Computed values

formula  symmetry  case  theory  remark  result
NiZrF6  Fm-3m  -  DFT (PBEsol)  -  maximum local spin moment 1.695 μ_B
Li3Mn3SbO8  C2/m  (001)-plane biaxial strain: +3.6%, cell clamped out of plane  DFT (PBEsol)  -  maximum local spin moment 4.357 μ_B; elastic strain energy 14.51 meV per atom; average in-plane normal stress (+ tensile, − compressive) 6.120 GPa
LiHgVF6  P-31c  -  PBE+U  -  maximum local spin moment 1.880 μ_B
KCr3O8  C2/m  -1% [001] uniaxial strain  DFT (LDA)  -  maximum local spin moment 1.704 μ_B
LuEu4Mo2B7  Cmmm  -  PBE+U  -  maximum local spin moment 6.680 μ_B
Ca2TiMnO6  P4/mmm  -  WC  not the ground state  maximum local spin moment 2.577 μ_B
V4Ni2C  Fd-3m  -  DFT (PBE)  -  maximum local spin moment 0.000 μ_B
Ca2Fe2Ge  C2  -  DFT (PBE)  -  maximum local spin moment 2.040 μ_B
Bi3MnO6  P31c  -  PBE+U  -  maximum local spin moment 4.120 μ_B
CuFeSeTe  Pmm2  -  rev-vdW-DF2  -  maximum local spin moment 2.834 μ_B
Cr2SiO4  Fddd  +3% [001] uniaxial strain, lateral dimensions fixed  DFT (LDA)  -  maximum local spin moment 3.559 μ_B
NiPSe3  R3  ε_biax = +1.5% in the (0001) plane  TASK  -  maximum local spin moment 1.404 μ_B
Mg3FeAlO6  R3m  -  DFT (r2SCAN)  -  maximum local spin moment 4.140 μ_B
NdLaSe6  -  two-dimensional (2D) nanosheet  DFT (LDA)  -  maximum local spin moment 3.343 μ_B
BaSr2Cr3O9  P1  -  PBE+U  -  maximum local spin moment 2.130 μ_B
Cs2TlNiF6  Fm-3m  -  DFT (r2SCAN)  -  maximum local spin moment 1.620 μ_B